How well do first-principles methods describe high-temperature clinoenstatite (MgSiO3) (C2/c)?

### Bulk modulus
| source | value | notes |
|---|---|---|
| r2SCAN+rVV10 | 125 GPa | calculated |
| DFT (r2SCAN) | 120 GPa | calculated |
| DFT-PBE | 91 GPa | calculated |
| measured | 104 GPa | clinoenstatite HP-C2/c, high-pressure phase |
| measured | 106.9 GPa | high-pressure clinoenstatite, 300 K, isothermal, uncertainty 26 GPa |
| measured | 106.4 GPa | high-pressure clinoenstatite, 300 K, isothermal, uncertainty 17 GPa |